Calculated properties

Heusler TiCo2Al, W_Ti, 12.5% W
functional: PBEsol
unit-cell edge length a: 5.775 Å
doped-site bond distance d_avg, averaged over the 8 nearest neighbours: 2.481 Å
change in average atomic volume: 0.672 %

L10 NiFe [P4/mmm]
functional: PBEsol
unit-cell edge length a: 2.476 Å
unit cell dimension c: 3.542 Å
D_calc: 8.757 g cm⁻³
average nearest-neighbour interatomic distance: 2.476 Å
minimum interatomic distance: 2.476 Å
expt.: a = 2.533, c = 3.582 Å (tetrataenite, X-ray diffraction); NiFe (tetrataenite, P4/mmm): density = 8.28 g/cm³

Ag2ZnSnS4 [I-42m], Be substituting for Ag, 1 in 8
functional: r²SCAN
unit-cell edge length a: 5.547 Å
unit cell dimension c: 11.66 Å
doped-site bond distance d_avg, averaged over the 4 nearest neighbours: 2.167 Å
change in average atomic volume: -2.171 %

Sc5Si3 [P63/mcm], Gd substituting for Sc (8-fold site), 1 in 20
functional: PBEsol
unit-cell edge length a: 7.855 Å
unit cell dimension c: 5.801 Å
doped-site bond distance d_avg, averaged over the 8 nearest neighbours: 2.905 Å
change in average atomic volume: 1.603 %

tetragonal Bi2O2Te [I4/mmm], Sb_Bi, 5.56% Sb
functional: HSE06
unit-cell edge length a: 3.962 Å
unit cell dimension c: 12.93 Å
doped-site bond distance d_avg, averaged over the 4 nearest neighbours: 2.112 Å
change in average atomic volume: 1.097 %

Hf3S2SeTe3, ultrathin sheet
functional: r²SCAN
unit-cell edge length a: 6.662 Å
out-of-plane distance between the outermost atoms: 3.309 Å

tetragonal Hf2VIn [P4/mmm], Ti_V, 1 in 8
functional: r²SCAN
unit-cell edge length a: 3.402 Å
unit cell dimension c: 6.845 Å
doped-site bond distance d_avg, averaged over the 8 nearest neighbours: 2.903 Å
change in average atomic volume: 0.670 %

CuIn2 [I41/acd]
functional: r²SCAN
unit-cell edge length a: 6.344 Å
unit cell dimension c: 24.07 Å